Computed values

Formula; Space group; Method; Single-crystal elastic constant C33 [GPa]; Single-crystal elastic constant C44 [GPa]; Single-crystal elastic constant C66 [GPa]; experiment
wolframite indium tantalate; P2/c; r2SCAN0; 340; 86.0; 83.2; -
NaMnF3 (sodium manganese trifluoride); Pnma; SCAN; 98.8; 23.1; 27.6; -
ZrSiO4 (zirconium silicate); I41/amd; LAK; 473; 108; 48.0; C33 = 490 GPa (zircon, single crystal, nonmetamict), C44 = 113.6 GPa (zircon), C66 = 48.2 GPa (zircon)
Cr3C2; Pnma; r2SCAN+D4; 425; 212; 226; -